DFT results

formula; system; method; remark; activation barrier from the separately adsorbed reactants [eV]
CHCHCHCHCHO* + O* → CHCHCCHCHO* + OH* step on the (0001) surface of Ru; -; rev-vdW-DF2; this method missed its lab check; 1.46
the reaction TiBr4* + AlH3* → AlH3Br* + TiBr3* on Al-terminated γ-TiAl(110); -; RPBE//rev-vdW-DF2; a lower path, on which other bonds change too, may exist; 0.92
reaction of adsorbed Rh(CH₂CHCH₂) with adsorbed O to give adsorbed Rh and adsorbed CH₂CHCH₂O on the (111) surface of rhodium; -; rev-vdW-DF2; "this method missed its lab check; the saddle is only one stage's, and another may be higher; DFT didn't follow the whole path"; 1.69
the reaction Ir(acac)2* + H* → Ir(acac)* + Hacac* on Si-terminated IrSi(011) (axes b < a < c); Hacac: acetylacetone (enol), acac: acetylacetonate; rev-vdW-DF2; "this method missed its lab check; a much lower path may exist; only an estimate, as no saddle converged"; 1.75
the reaction ZnF* + H* → Zn* + HF* on W(110); -; r2SCAN+rVV10//rev-vdW-DF2; "the same calculation in rev-vdW-DF2 missed its lab check; the saddle is only one stage's, and another may be higher; DFT didn't follow the whole path"; 1.61
CH₃C(O)O* + O* → CH₂C(O)O* + OH* step on the (110) surface of Mo; -; rev-vdW-DF2; this method missed its lab check; 1.39
reaction Ta(N(CH3)2)2* + H* → Ta(N(CH3)2)* + HN(CH3)2* on Al-terminated Al3Ta(110); -; optB88-vdW//rev-vdW-DF2; "the same calculation in rev-vdW-DF2 missed its lab check; the saddle is only one stage's, and another may be higher; DFT didn't follow the whole path"; 1.25
the reaction CH3CH* + O* → CH2CH* + OH* on Ir(111); -; optB88-vdW//rev-vdW-DF2; the same calculation in rev-vdW-DF2 missed its lab check; 1.06
conversion of Al(N(CH₃)₂)3 and RuF₅ into Al(N(CH₃)₂)3F and RuF₄ (all adsorbed) on the aluminum-terminated (100) face of RuAl; -; RPBE//rev-vdW-DF2; "the saddle has no imaginary mode on a rigid slab; further bonds break past the saddle"; 0.42
the reaction NH* + O* → OH* + N* on Si-terminated NiSi2(111); -; optB88-vdW//rev-vdW-DF2; "the same calculation in rev-vdW-DF2 missed its lab check; a lower minimum lies just before the saddle; the top lies below the separated reactants or products"; -0.06
the reaction Al(C2H5)2* + IrF6* → Al(C2H5)2F* + IrF5* on Al/Ir-terminated IrAl(110); -; rev-vdW-DF2; "this method missed its lab check; the surface itself rearranges"; 0.23
HCOOH* + I* → HCOO* + HI* step on the (111) surface of Cu; -; rev-vdW-DF2; "this method missed its lab check; the top lies below the separated reactants or products"; 1.11
the reaction NH3* + O* → NH2* + OH* on Si-terminated TaSi2(10-12); -; RPBE//rev-vdW-DF2; "the surface itself rearranges; the barrier may be too low, as DFT didn't follow the whole path"; 0.74